PBEsol predicts that Ti<sub>5</sub>Co<sub>3</sub>Al<sub>2</sub> (P4/mmm) (remark: doubtful: it relaxed to a cell whose proportions differ from the given one's by over 8%) has an E<sub>form</sub> of -0.40 eV atom⁻¹.